DFT results

O6PbSrTi2 (Fm-3m, #225)
functional: RPBE
remark: doubtful: it includes the strain energy of another functional's geometry
energy of mixing from SrTiO3 and PbTiO3 in the Pm-3m structure: -0.529 meV/atom